1. Al5Sb4As (R3m, #160): SevenNet-l3i5 (machine-learned potential) volume per atom 29.0 A^3/atom
2. Sn4Si3C (Pm): GFN1-xTB (tight binding) volume per atom 19.1 A^3/atom